Calculated properties

| Compound | Case | Functional | Remark | Result |
|---|---|---|---|---|
| bare (110) face of molybdenum | reaction Mo(CO)6 → Mo(CO)5* + CO* at a full inhibitor layer of (dimethylamino)dimethyl(octyl)silane (bound by SiMe2(nOct)(NMe2) → SiC12H28N* + ½ H2; 2.6 per nm²), 1.54 nm² surface unit cell, gas-phase pressure of 10 Pa | transition-state theory on optB88-vdW//r²SCAN+rVV10 | not checked against measurements; from a constrained structure, not a true saddle; other bonds change too; the inhibitors move aside, over an unknown barrier; the top may be a constrained point on the way into the layer; with estimated vibrations | log10 of the first-order rate constant for reaction of the adsorbed species, in s⁻¹, at 250 °C -25.3 |
| bare TiN(100) surface | reaction AlHMe2 → C2H6Al* + H* (by C-H scission, on the surface's metal atoms; AlHMe2 = hydridodimethylaluminium) at a full inhibitor layer of aniline (bound by aniline → C6H6N* + ½ H2; 4.5 per nm²), 1.78 nm² surface unit cell, gas-phase pressure of 10 Pa | transition-state theory on optB88-vdW//r²SCAN+rVV10 | not checked against measurements; an unconfirmed saddle; with estimated vibrations | log10 of the first-order rate constant for reaction of the adsorbed species, in s⁻¹, at 250 °C -11.0 |
| a-HfO2 (6.7 OH/nm²) | reaction O-H* + HfCpCl3 → O-Hf(C5H5)Cl2* + HCl (HfCpCl3 = trichloro(cyclopentadienyl)hafnium) at a full inhibitor layer of acetic acid (bound by AcOH + OH* → C2H3O2* + H2O; 6.7 per nm²), less one molecule per cell,, 1.19 nm² surface unit cell, gas-phase pressure of 10 Pa | transition-state theory on rev-vdW-DF2//r²SCAN+rVV10 | not checked against measurements; a surface atom is drawn up, over an unknown barrier; from a constrained structure, not a true saddle; one patch of a glass that a learned potential made; with estimated vibrations | log10 of the first-order rate constant for reaction of the adsorbed species, in s⁻¹, at 250 °C -11.1 |
| bare Cu(111) | reaction Ru(tmm)(CO)3 → Ru(tmm)(CO)2* + CO* (Ru(tmm)(CO)3 = tricarbonyl(trimethylenemethane)ruthenium) at a full inhibitor layer of pivalic acid (bound by tBuCOOH → C5H9O2* + ½ H2; 3.4 per nm²), 1.48 nm² cell, gas at 10 Pa | transition-state theory on optB88-vdW//r²SCAN+rVV10 | not checked against measurements; an unconfirmed saddle; the inhibitors move aside, over an unknown barrier; with estimated vibrations | log10 of the first-order rate constant for reaction of the adsorbed species, in s⁻¹, at 250 °C -14.6; log10 of the rate constant of the reverse reaction in s⁻¹ at 250 °C 1.1; base-10 logarithm of the per-site forward rate in s⁻¹ at 250 °C, assuming no reverse reaction -23.3 |